Sc5Sb3S (P63/mcm), (11-22) surface; the study of adsorption in BEEF-vdW (on RPBE's structures); spread of the adsorption energy of O over BEEF-vdW's ensemble: 0.43 eV
Mn6AlSi (P4/mmm), (100) surface; the study of adsorption in BEEF-vdW (on RPBE's structures); spread of the adsorption energy of O over BEEF-vdW's ensemble: 0.22 eV
Nb3Se4 (10-10) surface (No. 176); the study of adsorption in BEEF-vdW (on RPBE's structures); spread of the adsorption energy of O over BEEF-vdW's ensemble: 0.20 eV
CuZr (001) surface (No. 8); the study of adsorption in BEEF-vdW (on RPBE's structures); spread of the adsorption energy of O over BEEF-vdW's ensemble: 0.27 eV